Simulation summary

Formula; Space group; Method; Result
Zr2FeCu; Fm-3m, no. 225; DFT-r2SCAN; "number of 4d electrons per zirconium atom in filled states 3.2; occupied Zr 4d band center relative to the Fermi level -2.07 eV; number of 3d electrons per iron atom in filled states 6.9; occupied Fe 3d band center relative to the Fermi level -1.70 eV; number of 3d electrons per copper atom in filled states 9.6; occupied Cu 3d band center relative to the Fermi level -3.44 eV"
La4Ag3O4S4; I-42m; DFT-r2SCAN; "shear modulus μ 36.9 GPa; E 94.7 GPa; ν 0.28; ρ_calc 6.08 g/cc; bulk modulus 70.3 GPa; universal anisotropy 0.37"